Computed values

compound; system; theory; remark; result
polar Pca2₁ ZrO2 with cation-site fractions of 3.12% Al and 3.12% Ta; stress-free, one quasi-random Zr30AlTaO64 cell, uniform polarization reversal with the polar and spacer layers swapping roles; r2SCAN; "not checked against measurements; another path to the same state is lower"; ΔEsw (switching barrier) 52.5 meV per formula unit
amorphous SiO2 with 4.1 OH per nm²; "reaction O-H* + Ru(EtCp)2 → O-Ru(EtCp)* + EtCpH (Ru(EtCp)2 = bis(ethylcyclopentadienyl)ruthenium) at a full inhibitor layer of butyltrihydroxysilane (bound by Si(nBu)(OH)3 + H* → SiC4H11O2* + H2O; 2.8 per nm²), less one molecule per cell,, 1.45 nm² cell, gas at 10 Pa"; transition-state theory on rev-vdW-DF2//r²SCAN+rVV10; "not checked against measurements; an unconfirmed saddle; one patch of a glass that a learned potential made; the separated products may be too high; the slab has a lower form; with estimated vibrations"; "log10 of the net turnover frequency in s⁻¹ at 150 °C, neglecting competing reactions -17.9; log10 of the net turnover frequency in s⁻¹ at 250 °C, neglecting competing reactions -15.1; log10 of the net turnover frequency in s⁻¹ at 350 °C, neglecting competing reactions -13.2"